Calculated properties

We ran r²SCAN + transition-state theory with r²SCAN vibrations on Al6Re (Cmcm) (0.2 at.% excess Re) (remark: this method missed its lab check on diffusion in compounds; a lower path may exist) and found that its Ea of the formula-unit net-transport diffusivity (not tracer) at 300 °C, ∥ a is 2.32 eV, its log10 of the mass-transport (not tracer) diffusion coefficient of whole formula units in cm²/s at 100 °C along the a axis is -33.2, its log10 of the mass-transport (not tracer) diffusion coefficient of whole formula units in cm²/s at 300 °C along the a axis is -22.2, its log10 of the mass-transport (not tracer) diffusion coefficient of whole formula units in cm²/s at 400 °C along the a axis is -19.2, its a-axis Arrhenius prefactor of the formula-unit diffusivity for net mass transport, non-tracer is 0.02 cm²/s and its activation volume of the non-tracer, net-transport diffusivity of entire formula units in the [100] direction is -0.26 atomic volumes.